Computed values

SrMgV(PO4)2 (P-1) by r2SCAN+U -> mean phonon frequency (Sr) 128 cm-1, mean phonon frequency (Mg) 308 cm-1, mean phonon frequency (V) 264 cm-1, mean phonon frequency (P) 642 cm-1, mean phonon frequency (O) 512 cm-1
strontium copper fluoride Sr2CuF6 (Cmce) by r2SCAN -> mean phonon frequency (Sr) 149 cm-1, mean phonon frequency (Cu) 217 cm-1, mean phonon frequency (F) 268 cm-1